First-principles data

r2SCAN+rVV10 run on Ti3NbP5 in Pmmn (remark: the magnetic order is undecided) finished: largest atomic moment = 0.41 μB, magnetisation = 0.10 T, size of the spin polarisation at Fermi level = 20 %, lead of parallel spins over the best other order = 0.0 meV per magnetic atom
r2SCAN+rVV10 run on Ag2Nb2S5 in P21/m finished: magnetic moment = 0.00 μB per atom
DFT-r2SCAN run on Zn3In2N4 in C2221 finished: magnetic moment = 0.00 μB per atom
DFT-r2SCAN run on BaZnSbTe4 in P21/c finished: volume = 38.1 Å³ per atom